First-principles data

Q: What does HSE06 give for a Mn_Ga-V_Ga pair in gallium nitride GaN (charge +1, spin 2, about C1 symmetry, nucleus: Mn with 4 N at 1.68 to 1.86 Å, part of the defect and with the most spin) (remark: transition-metal guests' couplings missed their lab check; a state with opposed spins is lower; the ground state is unsure; the orbital term is left out, and may be large)?
A: The principal ⁵⁵Mn hyperfine value (smallest in size) is -9.51 MHz, the principal ⁵⁵Mn hyperfine value (middle in size) is -32.9 MHz, the principal ⁵⁵Mn hyperfine value (largest in size) is -76.3 MHz and the core-polarization part of the isotropic ⁵⁵Mn hyperfine coupling is -134 MHz.